We ran revPBE+D3(BJ) on SnGe3O8 (Cmmm) (+2.4% uniaxial strain along [010], other dimensions held) and found that its hole conductivity effective mass (directional harmonic mean) is 1.525 m0.

When Sr3HfTiO7 (I4mm) ((110) biaxial strain, ε = -2%) is calculated with DFT-PBEsol, the hole conductivity effective mass (directional harmonic mean) is 1.404 m0, the energy difference ΔE with respect to the unstrained lattice is 10.60 meV atom⁻¹ and the average in-plane stress (σ_xx + σ_yy)/2 (tensile > 0) is -6.185 GPa.

When Hf2S3Se (P3m1) is calculated with PBE+D3(BJ), the hole conductivity effective mass (directional harmonic mean) is 0.303 m0.

We ran DFT-PBE on BaAl2ZrO6 (R32) (under 3 GPa pressure) and found that its hole conductivity effective mass (directional harmonic mean) is 1.047 m0.

We ran PBE+D3(BJ) on Na2MgF4 (I4/mmm) and found that its hole conductivity effective mass (directional harmonic mean) is 3.478 m0, its G_H is 32.85 GPa, its Young's modulus (Voigt–Reuss–Hill average) is 82.89 GPa, its C11 is 119.5 GPa and its C12 is 20.86 GPa.

When CuHFCl (R3m) ((0001)-plane biaxial strain: +2%, cell clamped out of plane) is calculated with DFT (LDA) (remark: doubtful), the hole conductivity effective mass (directional harmonic mean) is 0.805 m0.

When C-type lutetium pyrosilicate is calculated with DFT-r2SCAN, the hole conductivity effective mass (directional harmonic mean) is 2.745 m0.

When InGa2AlO6 (R3) is calculated with PBE+D3 (remark: doubtful), the hole conductivity effective mass (directional harmonic mean) is 1.615 m0.